When Ac$_2$ScGaO$_6$ (No. 225) is calculated with hybrid DFT (HSE06), the calculated band gap is 5.18 eV.
When RbMnNpBr$_6$ (No. 163) is calculated with hybrid DFT (HSE06), the calculated band gap is 3.77 eV.
We ran hybrid DFT (HSE06) on LuCuB$_5$O$_{10}$ (No. 72) and found that its calculated band gap is 4.41 eV.
We ran hybrid DFT (HSE06) on U4TiO4Se4 (C2/m) and found that its calculated band gap is 0.17 eV.
When C14H12Cl4Sn (C2/c) is calculated with hybrid DFT (HSE06), the calculated band gap is 3.73 eV.
When CoF₆RbSb (P3, #143) is calculated with hybrid DFT (HSE06), the calculated band gap is 4.78 eV.
When Li$_5$CrF$_8$ (No. 65) is calculated with hybrid DFT (HSE06), the calculated band gap is 6.06 eV.
We ran DFT (r2SCAN) on TiNi$_6$Pd (No. 123) and found that its calculated band gap is 0.00 eV.